At the r2SCAN level, AuCuAgNaS2 (P2/c) shows an energy of formation of -0.5 eV per atom.
At the r2SCAN level, AlIr5Sc2B2 (Pmmm) shows an energy of formation of -0.7 eV per atom.
At the r2SCAN level, Cu5O4F (Cmmm) (remark: the magnetic order is undecided) shows a net moment of 0.2 μB per atom.
At the r2SCAN level, InRh4Fe3 (P4/mmm) shows a net moment of 0.0 μB per atom.
According to r2SCAN, AlW3 (100) (Pm-3n) has a work function of 4.5 eV.
At the r2SCAN+D4 level, W26S53 (P1) shows a bulk modulus of 50 GPa.
At the r2SCAN level, IrCo (10-11) (P6_3/mmc) shows a surface energy of 2.5 J/m².
According to r2SCAN+rVV10, Cu2Tl2SiTe4 (Fmm2) (ISPIN = 1) has a volume of 27 Å³ per atom.
At the r2SCAN+rVV10 level, ZrZnBi2O6 (Cmc2_1) shows a net moment of 0.0 μB per atom.
According to r2SCAN, LaSc3O6 (P21/c) has a volume of 13 Å³ per atom.
At the r2SCAN level, Ru2VB (P2_1/m) shows a volume of 11 Å³ per atom.
At the r2SCAN+rVV10 level, ZnGe2P2 (F222) shows an energy of formation of -0.2 eV per atom.